First-principles data

C15 Pt<sub>2</sub>La by r²SCAN -> net moment 0.0 μB/atom
Cs2GeSe4 (C2/m) by r²SCAN -> volume 37 Å³/atom